DFT results

Formula & Symmetry & Case & Functional & Remark & Mean electron mass [electron masses] & measured \\
\hline
Bi$_3$Al$_2$Ga & P3m1 & - & MGGAC & - & 0.02 & - \\
NbTaLu$_2$N$_4$O$_2$ & Pm & - & HSE06 & - & 1.50 & - \\
GeZrF$_6$ & Cmme & - & HLE16 & doubtful & 9.03 & - \\
Sc$_2$AgCuS$_3$Te & Cm & - & HSE06 & - & 0.83 & - \\
elemental sulfur (S) & Cmcm & at 4.5 GPa & HSE06+D3 & - & 0.48 & - \\
AlB$_4$N$_5$ & I$\bar{4}$ & +1.5% uniaxial strain along [001] & PBEsol & - & 0.41 & - \\
KPH & P1 & - & r2SCAN & doubtful: this method may have relaxed the cell to another structure than the given one & 0.52 & - \\
A-type yttrium sesquioxide & P$\bar{3}$m1 & -2% uniaxial strain along [11-20] & PBEsol & - & 0.78 & - \\
Na$_2$SeS & P6$_3$mc & +1.6% biaxial strain in the (10-10) plane, other dimensions held & GLLB-SC & - & 0.49 & - \\
C$_{18}$H$_{12}$ & C2/c & at 1 GPa & HSE06+D3 & - & 1.09 & - \\
SnCa$_4$GeTe$_6$ & C2/m & - & PBEsol & doubtful & 0.12 & - \\
Mg$_8$SSe$_7$ & P3m1 & -3% biaxial strain in the (0001) plane & HSE06 & - & 0.22 & - \\
Sb2S3 & R-3c & at 0.5 GPa & r2SCAN & - & 0.27 & - \\
Ba$_2$SeH$_2$ & I4/mmm & +1.6% uniaxial strain along [100] & PBEsol & - & 0.45 & - \\
potassium metatantalate (KTaO$_3$) & Pm$\bar{3}$m & +2% biaxial strain in the (110) plane, other dimensions held & LDA & - & 0.38 & unstrained KTaO3 (perovskite, Pm-3m): electron mass 0.8 m_e (density-of-states, Seebeck coefficient) \\
KInBr3 & R3 & on the lattice of KInCl3 & LDA & - & 0.31 & - \\
potassium metathiosilicate (K$_2$SiS$_3$) & C2/m & - & r2SCAN & - & 0.84 & - \\
zinc tin trioxide (ZnSnO$_3$) & R32 & - & HSE06 & - & 0.23 & - \\
zinc aluminate spinel & Fd$\bar{3}$m & +3% shear strain between [001] and [110] & MGGAC & - & 0.38 & - \\
Zn$_4$Hg$_3$CdS$_8$ & P3m1 & - & SOGGA & - & 0.07 & - \\
C$_4$H$_4$GaI$_3$N$_2$ & P$\bar{1}$ & -0.8% biaxial strain in the (001) plane & LDA & doubtful & 5.61 & - \\
Ag2Ga2Se3S & Fmm2 & on the lattice of In2Ga2Se3S & r2SCAN & doubtful: the cells may differ in a second way, such as a distortion that only some of them made, so their differences needn't come from the stated change & 0.17 & - \\
lanthanum pyrosilicate (La$_2$Si$_2$O$_7$) & C2/m & - & PBEsol+SOC & - & 0.62 & - \\
TaK$_3$SeTe$_3$ & Cm & Cm order with 44% unlike pairs & r2SCAN & - & 1.00 & - \\
TiBi$_2$SrO$_6$ & R3 & - & AM05 & doubtful & 1.74 & - \\
VKN$_2$ & Fd$\bar{3}$m & - & SG4 & - & 0.21 & - \\
BNT (NaBiTi$_2$O$_6$) & C2/m & - & r2SCAN & - & 1.61 & - \\
Bi$_4$S$_3$Te$_3$ & Cm & +3% biaxial strain in the (0001) plane, other dimensions held & rev-vdW-DF2 & doubtful: it relaxed to a cell whose proportions differ from the given one's by over 8% & 0.28 & - \\
strontium astatide (SrAt$_2$) & P$\bar{3}$m1 & - & LDA & - & 0.21 & - \\
Al$_2$In$_2$Cu$_4$S$_6$TeSe & P1 & at 1.5 GPa & r2SCAN & - & 0.18 & - \\
C$_8$H$_6$N$_2$O$_2$Se$_4$ & P$\bar{1}$ & -0.8% biaxial strain in the (100) plane & rVV10 & doubtful & 0.83 & - \\
Ga2AlB2As5 & Cm & -0.5% biaxial strain in the (010) plane & r2SCAN & - & 0.34 & - \\